Calculated properties

ordered SnS0.25Se0.25Te0.5 (#166) (at 1.5 GPa) was studied in r²SCAN, where its calculated VBM–CBM gap equals 0.00 eV. Within GGA-PBEsol, AgCuZn2 (#194) is found to have a calculated VBM–CBM gap of 0.00 eV. ordered AlTlS0.5Se1.5 (#156) was studied in LDA+SOC, where its calculated VBM–CBM gap equals 0.00 eV. Cd2SnO4 (Pbam) (+1.5% uniaxial strain along [001]) was studied in r²SCAN, where its calculated VBM–CBM gap equals 1.11 eV. Within r2SCAN+D4+SOC, Ag2Sb2Se3S3 (Cm) is found to have a calculated VBM–CBM gap of 0.00 eV. Within DD-r2SCANH, HgPbF6 (R-3) is found to have a calculated VBM–CBM gap of 5.16 eV. Mg3AlGaSe6 (#160) (+1.5% uniaxial strain along [1-100]) was studied in HSE06+D3(BJ), where its calculated VBM–CBM gap equals 0.60 eV. Within GGA-PBEsol, Al3GaN2As2 (Cmm2) is found to have a calculated VBM–CBM gap of 0.00 eV.